{"formula": "TaWS₃Se", "case": "two-dimensional structure, +1% uniaxial strain in its plane, at right angles to a shortest lattice vector", "xc": "DFT-PBEsol", "in-plane lateral strain [%]": -0.244}
{"formula": "WVSe₂Te₂", "case": "two-dimensional structure, +1.5% uniaxial strain along a shortest lattice vector", "xc": "DFT-PBEsol", "in-plane lateral strain [%]": -0.286}
{"formula": "As₄P₃Br₃", "case": "two-dimensional structure, -2.4% uniaxial strain along a shortest lattice vector", "xc": "DFT-PBE", "in-plane lateral strain [%]": 0.337}
{"formula": "W₂SeTe₃", "case": "two-dimensional structure, +3% uniaxial strain in its plane, at right angles to a shortest lattice vector", "xc": "DFT-PBE", "in-plane lateral strain [%]": -0.465}
{"formula": "Bi₄S₃Te₃", "case": "two-dimensional structure, +3% uniaxial strain in its plane, at right angles to a shortest lattice vector", "xc": "DFT-PBEsol", "in-plane lateral strain [%]": -0.698}
{"formula": "VSeTe", "case": "sheet, +2% uniaxial strain along a shortest lattice vector", "xc": "DFT-PBE", "in-plane lateral strain [%]": -0.668}
{"formula": "WMoS₄ (tungsten molybdenum sulfide)", "case": "two-dimensional structure, +1.5% uniaxial strain in its plane, at right angles to a shortest lattice vector", "xc": "DFT-PBEsol", "in-plane lateral strain [%]": -0.307}
{"formula": "HfTaSe₂Te₂", "case": "two-dimensional structure, +2% uniaxial strain along a shortest lattice vector", "xc": "DFT-PBEsol", "in-plane lateral strain [%]": -0.449}